## Al3 In3 N8 Y2 (R3̄m)
WC results
remark: doubtful: it includes the strain energy of another functional's geometry
excess enthalpy over a mechanical mixture of R3̄m YIn₃N₄ and R3̄m YAl₃N₄: 71.06 meV per atom

## Al1 In2 N4 Y1 (R3̄m)
PW91 results
remark: doubtful: the cell and its end members may not have kept one structure
excess enthalpy over a mechanical mixture of R3̄m YIn₃N₄ and R3̄m YAl₃N₄: 78.47 meV per atom

## Y2Al5InN8 (R-3m)
PBE results
remark: doubtful: it includes the strain energy of another functional's geometry
excess enthalpy over a mechanical mixture of R3̄m YIn₃N₄ and R3̄m YAl₃N₄: 36.61 meV per atom